Crystal	Case	Theory	Remark	Result
amorphous SiO2 capacitor with Ru(0001) electrodes and 1.1 excess O atoms per nm²	model's 3 O atoms bonded to two Si and one Ru in the amorphous SiO2 in a stack	PBEsol on r2SCAN geometries	atoms' shifts narrowly missed their lab check; one small model of the interface; the shift's zero is unsure by a few tenths of an eV	average initial-state O 1s core-level shift relative to the mean line in amorphous SiO2 3 to 5.5 Å from the metal 0.78 eV; minimum O 1s initial-state CLS with respect to the average line position 3–5.5 Å from the metal in a-SiO2 0.68 eV; maximum initial-state O 1s binding energy minus the mean value in the amorphous SiO2 layer 3–5.5 Å from the metal 0.88 eV
amorphous InGaZnO_x (In/Ga/Zn molar ratio 1/1/4)	11 O atoms (those within 4 Å of the defect) at an O vacancy holding one H (charge -1; as H on metal; the missing O was bonded to 1 Ga and 3 Zn; nearest metals Ga at 1.7 Å, Zn at 2.0 Å, Zn at 2.5 Å, Zn at 2.6 Å and Zn at 3.3 Å)	r2SCAN	not checked against measurements; a learned potential made the glass; it may ionize in a larger cell; metals trap two of the electrons, and in HSE06 such forms are almost never as stable as charge +1; includes a lasting rearrangement of the glass; without the cell's charged background, about 0.2 eV higher per unit of positive charge	average initial-state O 1s core-level binding energy shift relative to the same atoms in the defect-free structure -0.04 eV
amorphous In-Ga-Zn oxide (In:Ga:Zn = 4:2:3)	12 O atoms (those within 4 Å of the defect) at an O vacancy holding one H (charge +1; as H on metal; the missing O was bonded to 3 In; nearest metals In at 2.0 Å, In at 2.5 Å, Zn at 2.8 Å, In at 2.9 Å and In at 3.3 Å)	r2SCAN	not checked against measurements; a learned potential made the glass; without the cell's charged background, about 0.2 eV higher per unit of positive charge	average initial-state O 1s core-level binding energy shift relative to the same atoms in the defect-free structure 0.09 eV
HfO2 on Si(001)	model's 7 O atoms bonded to one Hf and one Si in the amorphous HfO2 in a stack	PBEsol on HSE06 geometries	atoms' shifts narrowly missed their lab check; one small model of the interface	average initial-state O 1s core-level shift relative to the mean binding energy inside the amorphous HfO2 -0.13 eV; lowest initial-state contribution to the oxygen 1s chemical shift from the mean peak position inside the amorphous HfO2 -0.21 eV; max initial-state ΔE_B(O 1s) relative to the average E_B inside the amorphous HfO2 -0.05 eV
amorphous InGaZnO4 with a low mass density of 5.24 g cm⁻³	12 non-hydroxyl O atoms (those within 4 Å of the defect) at interstitial H (charge +1; as a hydroxyl; nearest metals Ga at 2.4 Å, Zn at 2.5 Å, In at 2.9 Å, Zn at 2.9 Å and Zn at 3.0 Å)	r2SCAN	not checked against measurements; a learned potential made the glass; includes a lasting rearrangement of the glass; without the cell's charged background, about 0.2 eV higher per unit of positive charge	average initial-state O 1s core-level binding energy shift relative to the same atoms in the defect-free structure 0.10 eV
amorphous oxide of Ga and Zn in the atomic ratio 1:1	13 non-hydroxyl O atoms (those within 4 Å of the defect) at interstitial H (charge -1; as a hydroxyl; nearest metals Ga at 2.2 Å, Ga at 2.4 Å, Zn at 2.4 Å, Zn at 2.6 Å and Zn at 2.7 Å)	r2SCAN	not checked against measurements; a learned potential made the glass; metals trap two of the electrons, and in HSE06 such forms are almost never as stable as charge +1; includes a lasting rearrangement of the glass; without the cell's charged background, about 0.2 eV higher per unit of positive charge	average initial-state O 1s core-level binding energy shift relative to the same atoms in the defect-free structure -0.16 eV
amorphous SiO2 capacitor with Mo(110) electrodes and 1.8 excess O atoms per nm²	model's 4 O atoms bonded to three Mo and one Si in the amorphous SiO2 in a stack	PBEsol on r2SCAN geometries	atoms' shifts narrowly missed their lab check; one small model of the interface; the stack has a lower, rebuilt form; the shift's zero is unsure by a few tenths of an eV	average initial-state O 1s core-level shift relative to the mean line in amorphous SiO2 3 to 5.5 Å from the metal 0.84 eV; minimum O 1s initial-state CLS with respect to the average line position 3–5.5 Å from the metal in a-SiO2 0.76 eV; maximum initial-state O 1s binding energy minus the mean value in the amorphous SiO2 layer 3–5.5 Å from the metal 0.91 eV
amorphous InGaZnO_x (In/Ga/Zn molar ratio 1/1/2)	10 non-hydroxyl O atoms (those within 4 Å of the defect) at interstitial H (charge +1; as a hydroxyl; nearest metals Zn at 2.3 Å, In at 2.5 Å, Zn at 2.6 Å, In at 2.7 Å and Zn at 3.2 Å)	r2SCAN	not checked against measurements; a learned potential made the glass; without the cell's charged background, about 0.2 eV higher per unit of positive charge	average initial-state O 1s core-level binding energy shift relative to the same atoms in the defect-free structure 0.05 eV
amorphous InGaZnO_x (In/Ga/Zn molar ratio 3/1/2)	14 O atoms (those within 4 Å of the defect) at an O vacancy holding one H (charge +1; as H on metal; the missing O was bonded to 3 In; nearest metals In at 2.0 Å, In at 2.3 Å, In at 2.5 Å, Zn at 3.6 Å and In at 3.7 Å)	r2SCAN	not checked against measurements; a learned potential made the glass; without the cell's charged background, about 0.2 eV higher per unit of positive charge	average initial-state O 1s core-level binding energy shift relative to the same atoms in the defect-free structure -0.02 eV
monoclinic ZrO2(001)/amorphous SiO2 stack	model's 2 O atoms bonded to two Si and one Zr in the amorphous SiO2 in a stack	PBEsol on HSE06 geometries	atoms' shifts narrowly missed their lab check; one small model of the interface; includes this model's interface dipole	mean initial-state O 1s binding-energy shift (relative to the mean line inside the monoclinic ZrO2) 1.03 eV; lowest initial-state O 1s binding-energy shift (relative to the mean line inside the monoclinic ZrO2) 0.97 eV; highest initial-state O 1s binding-energy shift (relative to the mean line inside the monoclinic ZrO2) 1.10 eV
amorphous Ga2O3	11 O atoms (those within 4 Å of the defect) at interstitial H (charge -1; as H on metal; nearest metals Ga at 1.6 Å, Ga at 2.2 Å, Ga at 2.5 Å, Ga at 2.6 Å and Ga at 3.2 Å)	r2SCAN	not checked against measurements; a learned potential made the glass; usually not the lowest form at this charge; includes a lasting rearrangement of the glass; without the cell's charged background, about 0.2 eV higher per unit of positive charge	average initial-state O 1s core-level binding energy shift relative to the same atoms in the defect-free structure -0.23 eV
amorphous In-Ga-Zn oxide (In:Ga:Zn = 2:1:1)	99 O atoms, defect-free, quenched sample 5	r2SCAN	not checked against measurements; a learned potential made the glass	O 1s XPS binding energy shift from the all-O average (initial-state approximation, mean of the 5 sites bonded to 3 In and 1 Zn) 0.27 eV; O 1s XPS binding energy shift from the all-O average (initial-state approximation, mean of the 6 sites coordinated to 4 In) 0.15 eV; O 1s XPS binding energy shift from the all-O average (initial-state approximation, mean of the 11 sites bonded to 1 In and 2 Ga) 0.30 eV; mean initial-state O 1s BE of the 15 atoms with a first shell of 1 In, 1 Ga and 1 Zn minus that of all O atoms -0.14 eV; mean initial-state O 1s BE of the 6 atoms with a first shell of 1 In, 1 Ga and 2 Zn minus that of all O atoms 0.09 eV
amorphous oxide of In and Ga in the atomic ratio 1:1	12 non-hydroxyl O atoms (those within 4 Å of the defect) at interstitial H (charge +1; as a hydroxyl; nearest metals Ga at 2.4 Å, In at 2.6 Å, In at 2.6 Å, In at 2.9 Å and In at 3.2 Å)	r2SCAN	not checked against measurements; a learned potential made the glass; without the cell's charged background, about 0.2 eV higher per unit of positive charge	average initial-state O 1s core-level binding energy shift relative to the same atoms in the defect-free structure 0.14 eV
Al2O3/SiO2 gate stack on Si(001)	model's 4 O atoms bonded to one Al and one Si in the amorphous SiO2 on the channel's upper face in a stack	PBEsol on HSE06 geometries	atoms' shifts narrowly missed their lab check; one small model of the interface	mean initial-state O 1s chemical shift referenced to the average binding energy in the interior of the amorphous SiO2 on the upper channel surface -0.78 eV; lowest initial-state O 1s chemical shift referenced to the average binding energy in the interior of the amorphous SiO2 on the upper channel surface -1.08 eV; maximum initial-state contribution to the O 1s chemical shift with respect to the interior average of the amorphous SiO2 on the channel's upper surface -0.49 eV
amorphous InGaZnO_x (In/Ga/Zn molar ratio 5/1/3)	13 O atoms (those within 4 Å of the defect) at an O vacancy (charge 0; the missing O was bonded to 3 In and 1 Zn; nearest metals In at 1.7 Å, In at 1.9 Å, Zn at 2.2 Å, In at 2.7 Å and In at 3.5 Å)	r2SCAN	not checked against measurements; a learned potential made the glass	average initial-state O 1s core-level binding energy shift relative to the same atoms in the defect-free structure 0.06 eV
amorphous InGaZnO_x (In/Ga/Zn molar ratio 5/1/6)	14 O atoms (those within 4 Å of the defect) at an O vacancy holding two H (charge 0; as two H on metals; the missing O was bonded to 3 In; nearest metals In at 2.0 Å, In at 2.4 Å, In at 2.5 Å, In at 2.6 Å and In at 3.1 Å)	r2SCAN	not checked against measurements; a learned potential made the glass; includes a lasting rearrangement of the glass	average initial-state O 1s core-level binding energy shift relative to the same atoms in the defect-free structure -0.05 eV